compound	method	remark	static dielectric constant ε<sub>0</sub>
amorphous Zn48Ge30Ga12W10 oxide	DFT-r2SCAN	a learned potential made the glass	10.8
amorphous Si56Al23B21 oxynitride with 40% N	DFT-r2SCAN	a learned potential made the glass	6.42
a-HfO<sub>2</sub>–SiO<sub>2</sub>–Al<sub>2</sub>O<sub>3</sub> (80 mol% HfO<sub>2</sub>, 17.4 mol% SiO<sub>2</sub>, 2.6 mol% Al<sub>2</sub>O<sub>3</sub>)	DFT-r2SCAN	a learned potential made the glass	14.8
a-H<sub>40</sub>N<sub>20</sub>O<sub>10</sub>Si<sub>30</sub> (ρ = 2.362 g/cm³)	DFT-r2SCAN	a learned potential made the glass	6.28
amorphous Si94Sr6 oxynitride with 70% N	DFT-r2SCAN	a learned potential made the glass	7.79
a-SiO<sub>2</sub>–Al<sub>2</sub>O<sub>3</sub> (96.9 mol% SiO<sub>2</sub>, 3.1 mol% Al<sub>2</sub>O<sub>3</sub>)	DFT-r2SCAN	a learned potential made the glass	3.98
a-SiO<sub>0.51</sub>N<sub>0.99</sub>	DFT-r2SCAN	a learned potential made the glass	7.10
a-ZnO–SiO<sub>2</sub>–WO<sub>3</sub>–MgO (50 mol% ZnO, 20 mol% SiO<sub>2</sub>, 20 mol% WO<sub>3</sub>, 10 mol% MgO)	DFT-r2SCAN	a learned potential made the glass	10.6
a-B<sub>13</sub>H<sub>12</sub>N<sub>49</sub>Si<sub>26</sub> (ρ = 2.639 g/cm³)	DFT-r2SCAN	a learned potential made the glass	7.14
a-Ge<sub>25</sub>Si<sub>11</sub>Se<sub>64</sub> (at.%)	DFT-r2SCAN	a learned potential made the glass	8.42
a-PbO–TeO<sub>2</sub> (10 mol% PbO, 90 mol% TeO<sub>2</sub>)	DFT-r2SCAN	a learned potential made the glass	25.1
a-La<sub>2</sub>O<sub>3</sub>–HfO<sub>2</sub> (43.9 mol% La<sub>2</sub>O<sub>3</sub>, 56.1 mol% HfO<sub>2</sub>)	DFT-r2SCAN	a learned potential made the glass	22.4
a-Ge<sub>49</sub>Se<sub>24</sub>S<sub>27</sub> (at.%)	DFT-r2SCAN	a learned potential made the glass	17.6
a-GeO<sub>2</sub>-SiO<sub>2</sub> (molar ratio 50:50)	DFT-r2SCAN	a learned potential made the glass	4.60
a-Hf<sub>0.95</sub>Al<sub>0.05</sub>O<sub>0.79</sub>N<sub>0.79</sub>	DFT-r2SCAN	a learned potential made the glass	23.5
a-ZnO–SiO<sub>2</sub>–WO<sub>3</sub> (50 mol% ZnO, 30 mol% SiO<sub>2</sub>, 20 mol% WO<sub>3</sub>)	DFT-r2SCAN	a learned potential made the glass	8.60